When a surface C atom (bonded to 6 Ta; 2.2 Å below the surface's top heavy atom; one of 13 alike) of pristine TaC(100) is calculated with r²SCAN+rVV10, the shortest bond length C-Ta is 2.07 Å and the longest bond length C-Ta is 2.25 Å.